Calculated properties

- the 180° domain wall on (010) in polar orthorhombic (Pca21) HfO2, with the tetragonal pattern kept and the polar layers shifted by half a cell, at +2% biaxial strain across the polar axis: HSE06 on r2SCAN+rVV10 geometries (remark: not checked against measurements) wall energy 185.4 mJ/m², barrier for the whole wall to move one step (with oxygen staying in its cation tetrahedron) 50.8 mJ/m²
- (010)-oriented 180° domain boundary in polar orthorhombic ZrO2, space group Pca2_1, with the tetragonal pattern reversed and the polar layers in register, which is locally Pbca, at +2% biaxial strain across the polar axis: r²SCAN (remark: not checked against measurements) wall energy 45.1 mJ/m², change in polarization across the wall (with oxygen staying in its cation tetrahedron) 84.7 μC/cm²
- (100)-oriented 180° domain boundary in polar orthorhombic Hf0.5Zr0.5O2, space group Pca2_1, with the tetragonal pattern kept and the polar layers in register, cations ordered in planes that alternate along c: LDA on r2SCAN+rVV10 geometries (remark: not checked against measurements; the cell's two walls differ) wall energy 243.1 mJ/m², barrier for the whole wall to move one step (with oxygen crossing the cation plane) 890.7 mJ/m²